Computed values

compound  space group  theory  result
C5H9NO2PbS  P21  r²SCAN+rVV10  highest phonon frequency ω_max 3357 1/cm; highest Γ-point LO phonon wavenumber 3357 1/cm; average phonon wavenumber 1119 1/cm; TD derived from the average phonon frequency 2147 K; width of the widest forbidden frequency range between phonon bands 1322 1/cm; zero-point energy (ZPE) 208.1 meV/atom
Hf3Ge2  P4/mbm  r²SCAN  highest phonon frequency ω_max 244 1/cm; average phonon wavenumber 150 1/cm; TD derived from the average phonon frequency 289 K; width of the widest forbidden frequency range between phonon bands 35 1/cm; zero-point energy (ZPE) 28.0 meV/atom; specific heat cv at 298 K 0.174 J/g·K